First-principles data

Compound; System; Functional; Remark; Result
solution-phase reaction H2O + GeHF2(SiH3) → H2 + GeF2(OH)(SiH3) (solvent: water); un-ionized molecules at 1 M in pure water, without explicit solvation; ωB97M-V/C-PCM//B3LYP-D4; checked against only a few measurements; Gibbs free energy of reaction at 25 °C -31.6 kJ mol⁻¹
solution-phase reaction HF + SnH3(GeH3) → GeH3F + SnH4 (solvent: water); un-ionized molecules at 1 M in pure water, without explicit solvation; LC-ωPBE-D3(BJ)/SMD//B3LYP-D4; "checked against only a few measurements; the continuum hydrates HF too weakly"; Gibbs free energy of reaction at 25 °C -12.1 kJ mol⁻¹
the aqueous reaction H2O + Si(OH)(GeH3)2(SiH3) → Si(OH)2(GeH3)2 + SiH4; undissociated molecules at 1 mol/L in pure water, no explicit solvent; DLPNO-CCSD(T)/CBS//B3LYP-D4 plus ωB97M-V/SMD solvation; checked against only a few measurements; Gibbs free energy of reaction at 25 °C -95.0 kJ mol⁻¹
reaction H2O + [Si(O)(OH)2(OSiH3)]⁻ = SiH3(OH) + [Si(O)(OH)3]⁻ (aqueous, as written); un-ionized molecules at 1 M in pure water, without explicit solvation; LC-ωPBE-D3(BJ)/SMD//B3LYP-D4; checked against only a few measurements; Gibbs free energy of reaction at 25 °C 8.0 kJ mol⁻¹
solution-phase reaction Si(OH)(CH3)2(OSiH3) + H2O → Si(OH)2(CH3)2 + SiH3(OH) (solvent: water); un-ionized molecules at 1 M in pure water, without explicit solvation; LC-ωPBE-D3(BJ)/SMD//B3LYP-D4; checked against only a few measurements; Gibbs free energy of reaction at 25 °C 8.9 kJ mol⁻¹
solution-phase reaction CH3C(O)OOH + GeF(OH)2(SiH3) → CH3COOH + GeF(OH)2(OSiH3) (solvent: water); un-ionized molecules at 1 M in pure water, without explicit solvation; ωB97M-V/SMD//B3LYP-D4; checked against only a few measurements; "Gibbs free energy of reaction at 25 °C -434.4 kJ mol⁻¹; electronic energy of reaction -438.1 kJ mol⁻¹"
aqueous process that converts HCl + Sc(OH)2(NHSc(OH)2(H2O))(H2O) to Sc(OH)2(NH2)(H2O) + ScCl(OH)2(H2O); un-ionized molecules at 1 M in pure water, without explicit solvation; ωB97M-V/SMD//B3LYP-D4; checked against only a few measurements; "Gibbs free energy of reaction at 25 °C -118.3 kJ mol⁻¹; electronic energy of reaction -111.0 kJ mol⁻¹"
solution-phase reaction H2O2 + Si(OH)(GeH3)(SiH3)2 → H2O + Si(OH)(GeH3)(SiH3)(OSiH3) (solvent: water); un-ionized molecules at 1 M in pure water, without explicit solvation; r²SCAN-D4/SMD//B3LYP-D4; checked against only a few measurements; Gibbs free energy of reaction at 25 °C -505.3 kJ mol⁻¹
the aqueous reaction Si(NH2)3(N(CH3)2) + H2O → CH3(NHCH3) + Si(OH)(NH2)3; undissociated molecules at 1 mol/L in pure water, no explicit solvent; LC-ωPBE-D3(BJ)/SMD//B3LYP-D4; checked against only a few measurements; Gibbs free energy of reaction at 25 °C -64.7 kJ mol⁻¹
solution-phase reaction CH3C(O)OOH + SiF2(OH)(SiH3) → CH3COOH + SiF2(OH)(OSiH3) (solvent: water); un-ionized molecules at 1 M in pure water, without explicit solvation; LC-ωPBE-D3(BJ)/SMD//B3LYP-D4; checked against only a few measurements; Gibbs free energy of reaction at 25 °C -531.3 kJ mol⁻¹
SiF(OSiH3)3 + H2SO4 = SiF(OSiH3)2(OS(O)2(OH)) + SiH3(OH) (aqueous, forward reaction); un-ionized molecules at 1 M in pure water, without explicit solvation; ωB97M-V/SMD//B3LYP-D4; checked against only a few measurements; "Gibbs free energy of reaction at 25 °C 31.8 kJ mol⁻¹; electronic energy of reaction 24.5 kJ mol⁻¹"
the aqueous reaction HCl + Al(OH)2(OAlF(OH)(H2O))(H2O) → AlFCl(OH)(H2O) + Al(OH)3(H2O); undissociated molecules at 1 mol/L in pure water, no explicit solvent; r²SCAN-D4/SMD//B3LYP-D4; checked against only a few measurements; Gibbs free energy of reaction at 25 °C 7.7 kJ mol⁻¹
reaction in water from reactants Si(OH)3(CH3) and H3PO4 to products CH4 and Si(OH)3(OP(O)(OH)2); un-ionized molecules at 1 M in pure water, without explicit solvation; ωB97M-V/SMD//B3LYP-D4; checked against only a few measurements; "Gibbs free energy of reaction at 25 °C -91.8 kJ mol⁻¹; electronic energy of reaction -101.2 kJ mol⁻¹"
solution-phase reaction H2O + SiF(OH)(SiH3)2 → SiF(OH)2(SiH3) + SiH4 (solvent: water); un-ionized molecules at 1 M in pure water, without explicit solvation; LC-ωPBE-D3(BJ)/SMD//B3LYP-D4; checked against only a few measurements; Gibbs free energy of reaction at 25 °C -115.6 kJ mol⁻¹
CH3COOH + Si(OH)(OSiH3)3 = Si(OSiH3)3(OC(O)(CH3)) + H2O (aqueous, forward reaction); un-ionized molecules at 1 M in pure water, without explicit solvation; LC-ωPBE-D3(BJ)/SMD//B3LYP-D4; checked against only a few measurements; Gibbs free energy of reaction at 25 °C 22.1 kJ mol⁻¹
the aqueous reaction CH3C(O)OOH + H16Si10 (SMILES [SiH2]1[SiH]2[SiH2][SiH]3[SiH2][SiH]1[SiH2][SiH]([SiH2]2)[SiH2]3) → CH3COOH + H16OSi10 (SMILES O1[SiH2][SiH]2[SiH2][SiH]3[SiH2][SiH]1[SiH2][SiH]([SiH2]2)[SiH2]3); undissociated molecules at 1 mol/L in pure water, no explicit solvent; PBE0-D3(BJ)/SMD//B3LYP-D4; checked against only a few measurements; Gibbs free energy of reaction at 25 °C -439.4 kJ mol⁻¹
aqueous reaction Si(NH2)3(NHSi(OH)3) + H3PO4 → Si(NH2)3(OP(O)(OH)2) + Si(OH)3(NH2); un-ionized molecules at 1 M in pure water, without explicit solvation; r²SCAN-D4/SMD//B3LYP-D4; checked against only a few measurements; Gibbs free energy of reaction at 25 °C -75.7 kJ mol⁻¹
reaction H2O + Nb(O)(OH)2(NHNb(O)(OH)2) → Nb(O)(OH)2(NH2) + Nb(O)(OH)3 in aqueous solution; un-ionized molecules at 1 M in pure water, without explicit solvation; ωB97M-V/SMD//B3LYP-D4; checked against only a few measurements; "Gibbs free energy of reaction at 25 °C -62.0 kJ mol⁻¹; electronic energy of reaction -50.3 kJ mol⁻¹"
reaction H2O + Si(OH)3(OAl(OH)2(H2O)) → Si(OH)4 + Al(OH)3(H2O) in aqueous solution; un-ionized molecules at 1 M in pure water, without explicit solvation; LC-ωPBE-D3(BJ)/SMD//B3LYP-D4; checked against only a few measurements; Gibbs free energy of reaction at 25 °C 17.9 kJ mol⁻¹
solution-phase reaction CH3C(O)OOH + SiH3(GeH3) → CH3COOH + SiH3(OGeH3) (solvent: water); un-ionized molecules at 1 M in pure water, without explicit solvation; PBE0-D3(BJ)/SMD//B3LYP-D4; checked against only a few measurements; Gibbs free energy of reaction at 25 °C -406.8 kJ mol⁻¹
Si(CH3)2(OSiH3)2 + H3PO4 = Si(CH3)2(OSiH3)(OP(O)(OH)2) + SiH3(OH) (aqueous, forward reaction); un-ionized molecules at 1 M in pure water, without explicit solvation; DLPNO-CCSD(T)/CBS//B3LYP-D4 plus ωB97M-V/SMD solvation; checked against only a few measurements; Gibbs free energy of reaction at 25 °C 6.4 kJ mol⁻¹
solution-phase reaction H3PO4 + SiH3(NHSiH3) → SiH3(NH2) + P(O)(OH)2(OSiH3) (solvent: water); un-ionized molecules at 1 M in pure water, without explicit solvation; LC-ωPBE-D3(BJ)/SMD//B3LYP-D4; checked against only a few measurements; Gibbs free energy of reaction at 25 °C -25.8 kJ mol⁻¹
solution-phase reaction Si(OCH2CH3)4 + H2O → CH3CH2OH + Si(OH)(OCH2CH3)3 (solvent: water); un-ionized molecules at 1 M in pure water, without explicit solvation; r²SCAN-D4/SMD//B3LYP-D4; checked against only a few measurements; Gibbs free energy of reaction at 25 °C -15.8 kJ mol⁻¹
solution-phase reaction HOCl + GeH2(SiH3)2 → HCl + GeH2(SiH3)(OSiH3) (solvent: water); un-ionized molecules at 1 M in pure water, without explicit solvation; PBE0-D3(BJ)/SMD//B3LYP-D4; checked against only a few measurements; Gibbs free energy of reaction at 25 °C -313.6 kJ mol⁻¹
reaction HCl + Mo(O)2(OH)(OMo(O)2(OH)) → Mo(O)2Cl(OH) + Mo(O)2(OH)2 in aqueous solution; un-ionized molecules at 1 M in pure water, without explicit solvation; ωB97M-V/C-PCM//B3LYP-D4; checked against only a few measurements; Gibbs free energy of reaction at 25 °C -15.2 kJ mol⁻¹
reaction H2O2 + Si(OH)3(OGe(OH)3) → Ge(OH)3(OOH) + Si(OH)4 in aqueous solution; un-ionized molecules at 1 M in pure water, without explicit solvation; r²SCAN-D4/SMD//B3LYP-D4; checked against only a few measurements; Gibbs free energy of reaction at 25 °C 13.1 kJ mol⁻¹
solution-phase reaction HF + GeH(OH)(GeH3)2 → H2O + GeHF(GeH3)2 (solvent: water); un-ionized molecules at 1 M in pure water, without explicit solvation; ωB97M-V/SMD//B3LYP-D4; "checked against only a few measurements; the continuum hydrates HF too weakly"; "Gibbs free energy of reaction at 25 °C -33.6 kJ mol⁻¹; electronic energy of reaction -41.3 kJ mol⁻¹"
reaction HF + Nb(O)(OH)2(NHNb(O)(OH)2) → Nb(O)(OH)2(NH2) + Nb(O)F(OH)2 in aqueous solution; un-ionized molecules at 1 M in pure water, without explicit solvation; PBE0-D3(BJ)/SMD//B3LYP-D4; "checked against only a few measurements; the continuum hydrates HF too weakly"; Gibbs free energy of reaction at 25 °C -93.4 kJ mol⁻¹
aqueous reaction H2O2 + H14Si9 (SMILES [SiH2]1[SiH]2[SiH2][SiH]3[SiH2][SiH]1[SiH2][SiH]3[SiH2]2) → H2O + H14OSi9 (SMILES O[Si]12[SiH2][SiH]3[SiH2][SiH]([SiH2][SiH]1[SiH2]3)[SiH2]2); un-ionized molecules at 1 M in pure water, without explicit solvation; ωB97M-V/C-PCM//B3LYP-D4; checked against only a few measurements; Gibbs free energy of reaction at 25 °C -392.0 kJ mol⁻¹
solution-phase reaction H2O + InCl2(AsH2)(H2O) → AsH3 + InCl2(OH)(H2O) (solvent: water); un-ionized molecules at 1 M in pure water, without explicit solvation; r²SCAN-D4/SMD//B3LYP-D4; checked against only a few measurements; Gibbs free energy of reaction at 25 °C 51.1 kJ mol⁻¹
solution-phase reaction HF + SiH(OH)(SiH3)2 → SiHF(SiH3)2 + H2O (solvent: water); un-ionized molecules at 1 M in pure water, without explicit solvation; LC-ωPBE-D3(BJ)/SMD//B3LYP-D4; "checked against only a few measurements; the continuum hydrates HF too weakly"; Gibbs free energy of reaction at 25 °C -30.5 kJ mol⁻¹
reaction HCl + Sn(OH)3(OSn(OH)3) → SnCl(OH)3 + Sn(OH)4 in aqueous solution; un-ionized molecules at 1 M in pure water, without explicit solvation; DLPNO-CCSD(T)/CBS//B3LYP-D4 plus ωB97M-V/SMD solvation; checked against only a few measurements; Gibbs free energy of reaction at 25 °C -60.8 kJ mol⁻¹